PET-OMat-S (machine-learned potential) predicts that a neutral iron vacancy (VFe) in CaFe2Al3 (space group Cmcm, no. 63) (relative to the pure elements, supercell of 24 atoms) has a formation energy of 1.46 eV.